DFT results

Crystal  System  Functional  Remark  Reaction energy relative to isolated adsorbed species, without coadsorbate interactions [eV]
reaction Ru(chd)(CO)3* + O* → Ru(cyclo[CH2CHCHCHCHCH])(CO)3* + OH* on Ru(10-15)  chd: 1,3-cyclohexadiene  RPBE//rev-vdW-DF2  this method puts whole depositions too far uphill  -0.43